We ran r²SCAN on Y2TaNbO8 in P2 and found that its hole eff. mass (directional harmonic avg.) is 1.812 m0, its highest zone-center phonon frequency of the computed cell is 811.0 1/cm and its formation energy referenced to the P2/c phases of YTaO$_{4}$ and YNbO$_{4}$ is 0.324 meV atom⁻¹.

We ran r2SCAN-L on LiAgTe in Cmme and found that its hole eff. mass (directional harmonic avg.) is 0.579 m0.

We ran r2SCAN+D4 on BaMgCO$_{3}$F$_{2}$ in P6$_{3}$/m and found that its hole eff. mass (directional harmonic avg.) is 5.552 m0.

When LuSi$_{2}$TaO$_{8}$ in I$\bar{4}$m2 is calculated with GGA-PBEsol (remark: doubtful: two programs disagree under PBEsol), the hole eff. mass (directional harmonic avg.) is 5.135 m0.